Simulation summary

| Formula | Space group | Method | Longitudinal acoustic velocity (polycrystalline average) [km/s] | Polycrystalline shear wave velocity [km/s] | θ$_D$^el [K] |
|---|---|---|---|---|---|
| intermetallic Ta$_2$NbAu$_6$ | R-3m | DFT (PBEsol) | 4.178 | 2.041 | 266.4 |